Simulation summary

| compound | symmetry | system | method | remark | result |
|---|---|---|---|---|---|
| O vacancy near the amorphous HfO$_{2}$/amorphous In$_{3}$GaZn$_{2}$O$_{8}$ interface | - | 2.9 Å into the amorphous In3GaZn2O8 from interface 1, total charge 0, reaction: the O vacancy + H2 → 2 H on its cations | r2SCAN | one path at one site in one model; the reactants have a lower arrangement; only H's modes are counted; not checked against measurements | ZPE correction to the forward barrier (H) -0.124 eV; ZPE(TS) − ZPE(initial state), D isotope -0.088 eV; ΔZPE‡_rev (H) -0.074 eV; zero-point energy correction to the reverse barrier for deuterium -0.052 eV; ZPE correction to ΔE$_{rxn}$ with ordinary hydrogen (protium) -0.050 eV; zero-point energy correction to the reaction energy, with deuterium -0.036 eV |
| the gas-phase reaction CuCp2 + H2O → CuCp(OH) + CpH | - | - | CCSD(T)//PBE0-D3(BJ) | not checked against measurements; a large T1 diagnostic | ΔH$_{rxn}$ at 298 K 75.7 kJ mol⁻¹ |
| gaseous AlBrCl2 | - | - | PBE0-D3(BJ) | - | permanent dipole moment 0.26 D; ε$_{HOMO}$ -8.96 eV; calculated ΔE$_{HOMO}$-LUMO 7.39 eV; vibrational zero-point energy 11.6 kJ mol⁻¹; molar entropy in the standard state at 298 K 334 J/(mol K) |
| the gas-phase dissociative electron attachment e⁻ + BCl3(SMe2) → BCl2(SMe2)⁻ (as loosely held pieces) + Cl | - | - | CCSD(T)//ωB97X-D3(BJ) | not checked against measurements | thermochemical threshold at 0 K 3.64 eV |
| zinc-blende gallium(III) antimonide | F$\bar{4}$3m | B$_{\mathrm{Sb}}$ defect | r2SCAN+rVV10 with HSE06 band edges | a further charge may be stable | most positive stable charge state 0.00 e; lowest stable charge state -2 e |
| As replacing Si at the Σ11 (113)[1$\bar{1}$0] STGB in fluorite-structure NiSi$_{2}$ | - | one segregated atom for every 0.72 nm² of boundary | r2SCAN | not checked against measurements | free-surface minus interface segregation energy per solute atom (Rice-Wang, negative = embrittling), with the most stable site on either fracture surface -0.99 eV; Δ(2γ_int), solute at its most stable site on either fracture surface -0.22 J/m²; free-surface segregation energy ΔE$_{seg}$^FS in NiSi$_{2}$, relative to the solute on a substitutional bulk site, for the most stable site on either fracture surface (negative = segregation favored) -1.57 eV |
| titanium silicocarbide (Ti$_{3}$SiC$_{2}$) | P6$_{3}$/mmc | - | r2SCAN | not checked against measurements | squared Drude plasma frequency (ħω_p)² along a 19.0 eV²; cc component of the squared intraband plasma frequency, (ħω_p,cc)² 16.8 eV² |
| adsorbate-free Si(001)-(2×1) | - | reaction SiH3CH3(g) → SiH2CH3* + H* (dissociative adsorption) at neighbouring atoms of two dimers in one row (bare Ge and bare Ge), slab model with a 2.36 nm² lateral cell | rev-vdW-DF2//r2SCAN+rVV10 | not checked against measurements | adsorption energy before reaction, E(adsorbed) − E(separated) -0.44 eV |
| rutile stannic oxide | - | Re substitutional on Sn | r2SCAN with HSE06 band edges | - | most positive stable charge state 3 e; lowest stable charge state 0.00 e |
| polar orthorhombic (Pca21) ZrO2 with Ce on 6.25% of the cation sites | - | (111) film at -1% biaxial strain, one quasi-random Zr30Ce2O64 cell, uniform polarization reversal through the tetragonal structure | r2SCAN | the same calculation in r2SCAN+rVV10 missed its lab check; real films switch at far lower fields | intrinsic coercive field from the maximum slope of the switching path, forward 7.6 MV/cm; backward intrinsic coercive field (maximum-slope estimate from the switching path) 7.8 MV/cm |
| gaseous Ta(CF3)F4 | - | name: tetrafluoro(trifluoromethyl)tantalum | binary-encounter-Bethe (BEB) theory on Hartree-Fock orbitals with an ωB97M-V threshold | not checked against measurements; Hartree-Fock's electronic state may differ from DFT's | electron-impact ionization rate constant (Maxwellian EEDF, T$_{e}$ = 2 eV) 2.3e-17 m³/s; electron-impact ionization rate constant (Maxwellian EEDF, T$_{e}$ = 3 eV) 3.2e-16 m³/s; electron-impact ionization rate constant (Maxwellian EEDF, T$_{e}$ = 5 eV) 3.9e-15 m³/s; electron-impact ionization rate constant (Maxwellian EEDF, T$_{e}$ = 10 eV) 3.6e-14 m³/s |
| B-doped wurtzite Al$_{0.67}$Sc$_{0.33}$N with B on 16.7% of cation sites | - | ε = +1% (biaxial), (0001) film, Al$_{24}$Sc$_{16}$B$_{8}$N$_{48}$ SQS supercell, collective wurtzite-to-wurtzite inversion via the layered-hexagonal geometry | PBEsol | not checked against measurements | transition-state energy for polarization switching, relative to the initial polar state 181.5 meV per formula unit; E$_{reversed}$ − E$_{initial}$ (dopants fixed in place) 55.7 meV per formula unit |
| carbon-doped oxide (SiCOH) with one CH3 for every three Si (amorphous Si$_{30}$C$_{10}$O$_{55}$H$_{30}$ model) | - | reaction Si-CH3 + NH3 → Si-NH2 + CH4 of one molecule with one Si-CH3 bond, one site picked for a low-lying TS, d(Si–C) = 1.84 Å, attacked Si bound to 3 O + 1 C, leaving C to 3 H + 1 Si, ∠Si–C–X = 107°, 113°, 114° | transition-state theory on r2SCAN+rVV10 | not checked against measurements; the glass is a bond-switching model; no tunnelling or back reaction | lg A at 900 °C (prefactor A in s⁻¹, incl. ZPVE contribution) 12.7 |
| CoSi$_{2}$(111) (bare, Si-Co-Si termination) | - | O atom (bonded to 2 O) of intact adsorbed O3, adsorbed at a surface density of 0.91 × 10¹⁴ per cm² | PBEsol ΔSCF on r2SCAN+rVV10 geometries | its lab check passed, but had no case like this; at best metastable, as a reacted form is lower | O 1s core-level binding energy relative to E$_{F}$ (calibrated against one experimental peak) 532.08 eV |
| amorphous In-Ga-Zn oxide (In:Ga:Zn = 1:3:2) | - | H atom (neighbours Zn at 1.66 Å (which has 3 O), Ga at 1.69 Å (3 O); nearest O at 2.58 and 2.79 Å) at an O vacancy holding one H (charge 0; as H on metal; the missing O was bonded to 2 Ga and 1 Zn; nearest metals Ga at 1.7 Å, Ga at 1.8 Å, Zn at 2.0 Å, Ga at 3.5 Å and Zn at 3.6 Å) | HSE06 on r2SCAN geometries | not checked against measurements; a learned potential made the glass; this form is never the stable one in HSE06 | ¹H Fermi contact hyperfine coupling 190 MHz; principal ¹H hyperfine coupling constant of least magnitude 186 MHz; intermediate-magnitude principal value of the ¹H hyperfine tensor 188 MHz; principal hyperfine parameter A$_{ii}$ of ¹H (largest in magnitude) 195 MHz |
| hydrogenated amorphous carbon (a-C:H) with 36% H (modelled as C96H54) | - | one He atom, at one cell's lowest site, centred 2.37 Å from the nearest atom of the undisturbed glass, closest contact He to H 2.40 Å, at rest | r2SCAN+rVV10 | the glass is a bond-switching model | QTAIM charge of He -0.02 e; largest shift in position of a host atom 0.03 Å; strain energy of the glass network 0.00 eV |